Computed values

Within WC, cubic InAgAu (F-43m) is found to have a density of electronic states g(E) within roughly 0.2 eV on either side of the Fermi level of 0.401 states/eV per atom and an average electron speed at the Fermi level of 10.94 10⁵ m/s.